DFT results

Within transition-state theory on r²SCAN+rVV10, the reaction F* + MoCl5 → Cl* + MoFCl4 on amorphous SiO2 with 4.1 F per nm² (1.45 nm² cell, gas at 10 Pa) (remark: this method missed its lab check on sticking probabilities; one patch of a glass that a learned potential made; the slab has a lower form) is found to have an activation energy of the reaction from the adsorbed state, from the local Arrhenius slope at 250 °C of 1.12 eV, a log10(A / s⁻¹) for the reaction from the adsorbed state at 250 °C of 12.0, a lg(k/s⁻¹) for the reaction starting from the adsorbed state, 250 °C of 1.1, a lg(k_rev/s⁻¹), T = 250 °C of 8.4 and a log10 of the reactive uptake coefficient at 250 °C of -10.7.